- rhombohedral aluminum monoxycarbide in R-3m, at 6 GPa: DFT (r2SCAN) lowest zone-centre optic mode frequency (negative when imaginary) 158.0 1/cm, κl,avg (300 K) 21.29 W/(m·K), basal-plane (⊥ c) lattice thermal conductivity at T = 300 K 22.37 W/(m·K), directionally averaged lattice thermal conductivity at 300 K without isotope scattering 21.32 W/(m·K)